DFT results

We ran DFT-r2SCAN on orthorhombic TiV11B8C4 [Cmmm] and found that its enthalpy of formation is -0.78 eV per atom.